compound & case & functional & remark & result \\
\hline
PtSSe/HfS2 van der Waals bilayer midway between AbC AcB and AbC BaC stacking, upper PtSSe layer with Se facing HfS2, S facing vacuum and Pt in between & sites lettered from the bottom, anions in capitals, strained to a common lattice & HSE06-D3(BJ) on r2SCAN+rVV10 geometries & not checked against measurements & ΔV (top vacuum − bottom vacuum) -805.3 mV \\
bilayer of GaSe-type Ga2SSe (S-Ga-Ga-Se from the bottom) on SnS2 midway between AbC AbbA and AbC BccB stacking & sites lettered from the bottom, anions in capitals, strained to a common lattice & HSE06-D3(BJ) on r2SCAN+rVV10 geometries & not checked against measurements & ΔV (top vacuum − bottom vacuum) 226.6 mV \\
bilayer of HfSSe (Se-Hf-S from the bottom) on ZrS2 in AbC BaC stacking & sites lettered from the bottom, anions in capitals, strained to a common lattice & optB86b-vdW & not checked against measurements & ΔV (top vacuum − bottom vacuum) -33.9 mV; ω_shear (rigid layers) 14.1 1/cm; interlayer breathing mode of rigid layers 33.9 1/cm \\
parallel bilayer of MgCl2 on GaS midway between AbbA BcA and AbbA CaB stacking & sites lettered from the bottom, anions in capitals, strained to a common lattice & HSE06-D3(BJ) on r2SCAN+rVV10 geometries & not checked against measurements & ΔV (top vacuum − bottom vacuum) 72.5 mV \\